First-principles data

Crystal & Symmetry & System & Functional & Remark & Result & lab value \\
\hline
InP & - & - & WC & - & hole mass (harmonic mean over directions) 0.131 m_e & hole mass = 0.56 m_e (300 K) \\
MgCdGe$_{2}$O$_{6}$ & R3 & - & LDA & - & hole mass (harmonic mean over directions) 2.022 m_e & - \\
ZnO & - & +3.6% (0001) biaxial strain & GLLB-SC & - & hole mass (harmonic mean over directions) 0.747 m_e & unstrained ZnO (wurtzite, P63mc): hole mass = 0.59 m_e \\
InAlN2 & R3m & +0.8% biaxial strain in the (0001) plane & PBE & - & hole mass (harmonic mean over directions) 0.339 m_e & - \\
calcite-type GaBO3 & R-3c & - & PBE & doubtful & hole mass (harmonic mean over directions) 1.359 m_e & - \\
zinc-blende GaP & F-43m & - & r2SCAN+D3(BJ) & - & hole mass (harmonic mean over directions) 0.227 m_e & hole mass = 0.67 m_e (sphalerite) \\
Na2In2SeS3 & Cm & - & PBEsol & - & hole mass (harmonic mean over directions) 0.751 m_e; shear modulus (Hill average) 29.11 GPa; Young's modulus (Hill average) 72.76 GPa; highest zone-centre vibration of the computed cell 270.9 cm⁻¹; energy of mixing from NaInS2 and NaInSe2 in the R-3m structure 6.510 meV/atom; Poisson's ratio (Hill average) 0.250 & - \\
zinc-blende BP & - & under +1.12% shear between [110] and [001] & revPBE & - & hole mass (harmonic mean over directions) 0.281 m_e & - \\